Calculated properties

DFT (r2SCAN) gives Al3Ba2Pd4 in No. 64 an absorption of a small sphere in water (400 to 700 nm) of 22 μm²/μm³ and an absorption of a small sphere in water (700 to 1350 nm) of 6.1 μm²/μm³.
DFT (r2SCAN) predicts that Sc5Se6 in C2/m has an absorption of a small sphere in water (400 to 700 nm) of 7.6 μm²/μm³ and an absorption of a small sphere in water (700 to 1350 nm) of 26 μm²/μm³.
DFT (r2SCAN) predicts that MoNb12Sn3 in No. 47 has an absorption of a small sphere in water (400 to 700 nm) of 12 μm²/μm³ and an absorption of a small sphere in water (700 to 1350 nm) of 3.4 μm²/μm³.
DFT (r2SCAN) predicts that GaIr2SiSr2 in No. 99 has an absorption of a small sphere in water (400 to 700 nm) of 22 μm²/μm³ and an absorption of a small sphere in water (700 to 1350 nm) of 4.7 μm²/μm³.
DFT (r2SCAN) gives Ca4Ga3Sn in No. 25 an absorption of a small sphere in water (400 to 700 nm) of 19 μm²/μm³ and an absorption of a small sphere in water (700 to 1350 nm) of 7.4 μm²/μm³.
DFT (r2SCAN) gives AuCu2Hf in No. 59 an absorption of a small sphere in water (400 to 700 nm) of 15 μm²/μm³ and an absorption of a small sphere in water (700 to 1350 nm) of 5.4 μm²/μm³.
DFT (r2SCAN) predicts that La2AlGe2 in C2/m has an absorption of a small sphere in water (400 to 700 nm) of 14 μm²/μm³ and an absorption of a small sphere in water (700 to 1350 nm) of 5.8 μm²/μm³.
DFT (r2SCAN) predicts that Ba2Ni in No. 136 has an absorption of a small sphere in water (400 to 700 nm) of 31 μm²/μm³ and an absorption of a small sphere in water (700 to 1350 nm) of 6.1 μm²/μm³.
DFT (r2SCAN) gives AgIn3Mg3Pd2 in No. 189 an absorption of a small sphere in water (400 to 700 nm) of 16 μm²/μm³ and an absorption of a small sphere in water (700 to 1350 nm) of 3.2 μm²/μm³.
DFT (r2SCAN) gives Mg9Pd2Sr in No. 141 an absorption of a small sphere in water (400 to 700 nm) of 22 μm²/μm³ and an absorption of a small sphere in water (700 to 1350 nm) of 2.8 μm²/μm³.
r2SCAN+rVV10 gives InSbSn in No. 8 an absorption of a small sphere in water (400 to 700 nm) of 7.8 μm²/μm³ and an absorption of a small sphere in water (700 to 1350 nm) of 2.2 μm²/μm³.
DFT (r2SCAN) gives Ru5SnTa4 in No. 123 an absorption of a small sphere in water (400 to 700 nm) of 7.9 μm²/μm³ and an absorption of a small sphere in water (700 to 1350 nm) of 6.3 μm²/μm³.
DFT (r2SCAN) gives AlB10Ta4 in No. 191 an absorption of a small sphere in water (400 to 700 nm) of 16 μm²/μm³ and an absorption of a small sphere in water (700 to 1350 nm) of 3.6 μm²/μm³.
DFT (r2SCAN) gives Mg5Pt4Rh in No. 123 an absorption of a small sphere in water (400 to 700 nm) of 21 μm²/μm³ and an absorption of a small sphere in water (700 to 1350 nm) of 3.6 μm²/μm³.
DFT (r2SCAN) predicts that Ba2Au2SnP in P-6m2 has an absorption of a small sphere in water (400 to 700 nm) of 19 μm²/μm³ and an absorption of a small sphere in water (700 to 1350 nm) of 5.9 μm²/μm³.
DFT (r2SCAN) gives Sb2Ti6Zn in No. 189 an absorption of a small sphere in water (400 to 700 nm) of 15 μm²/μm³ and an absorption of a small sphere in water (700 to 1350 nm) of 4.7 μm²/μm³.
DFT (r2SCAN) gives Co5TaV2 in No. 139 an absorption of a small sphere in water (400 to 700 nm) of 8.4 μm²/μm³ and an absorption of a small sphere in water (700 to 1350 nm) of 3.3 μm²/μm³.
DFT (r2SCAN) predicts that La2Rh4CuP3 in P-4m2 has an absorption of a small sphere in water (400 to 700 nm) of 15 μm²/μm³ and an absorption of a small sphere in water (700 to 1350 nm) of 5.0 μm²/μm³.
DFT (r2SCAN) gives CoNiRh2 in P4/mmm an absorption of a small sphere in water (400 to 700 nm) of 10 μm²/μm³ and an absorption of a small sphere in water (700 to 1350 nm) of 3.1 μm²/μm³.
DFT (r2SCAN) gives Ge4La3Ni2 in No. 12 an absorption of a small sphere in water (400 to 700 nm) of 15 μm²/μm³ and an absorption of a small sphere in water (700 to 1350 nm) of 7.4 μm²/μm³.
DFT (r2SCAN) predicts that GeHfSc in No. 129 has an absorption of a small sphere in water (400 to 700 nm) of 15 μm²/μm³ and an absorption of a small sphere in water (700 to 1350 nm) of 5.8 μm²/μm³.
DFT (r2SCAN) gives CeYP2 in R-3m an absorption of a small sphere in water (400 to 700 nm) of 12 μm²/μm³ and an absorption of a small sphere in water (700 to 1350 nm) of 2.9 μm²/μm³.
DFT (r2SCAN) predicts that AlFe2Ge in No. 123 has an absorption of a small sphere in water (400 to 700 nm) of 14 μm²/μm³ and an absorption of a small sphere in water (700 to 1350 nm) of 5.9 μm²/μm³.
DFT (r2SCAN) predicts that Ca2Cu2Si3 in No. 63 has an absorption of a small sphere in water (400 to 700 nm) of 12 μm²/μm³ and an absorption of a small sphere in water (700 to 1350 nm) of 9.3 μm²/μm³.